First-principles data

HSE06 with spin–orbit coupling gives electrons in SrBi2ZrO6 (R3) a Seebeck coefficient at 300 K (doping 1e+18 per cm³) of -586 μV/K, a Seebeck coefficient at 300 K (doping 1e+19 per cm³) of -389 μV/K, a Seebeck coefficient at 300 K (doping 1e+20 per cm³) of -200 μV/K and a Seebeck coefficient at 300 K (doping 1e+21 per cm³) of -54 μV/K.
r2SCAN meta-GGA predicts that V4Co5Sb5 (I-4) (at 600 K) has a lattice thermal conductivity within one 100 nm grain (a) of 3.5 W/(m K), a lattice thermal conductivity within one 100 nm grain (b) of 3.5 W/(m K) and a lattice thermal conductivity within one 100 nm grain (c) of 4.1 W/(m K).
r2SCAN meta-GGA predicts that PrV₂O₉I (#57) (evaluated at temperature T = 600 K) has a cubic forces at classical thermal displacements percent of harmonic of 21, a four phonon percent of heat carrying phonons scattering of 27 and a tunnelling percent of conductivity of 49.
r²SCAN+U predicts that FeTi₂O₁₀P₂ (#14) has a rms displacement along one axis at 0 K (Fe) of 0.043 Å, a rms displacement along one axis at 0 K (Ti) of 0.039 Å, a rms displacement along one axis at 0 K (P) of 0.039 Å and a rms displacement along one axis at 0 K (O) of 0.059 Å.